Crystal  Space group  Case  Method  Remark  Energy relative to the R3 ordering [meV atom⁻¹]
InGa3O6  R32, no. 155  -  GFN1-xTB (tight binding)  -  10.85
GaAl3O6  R-3, no. 148  R-3 site ordering, fraction of unlike pairs = 12%  WC  doubtful: it includes the strain energy of another functional's geometry  5.202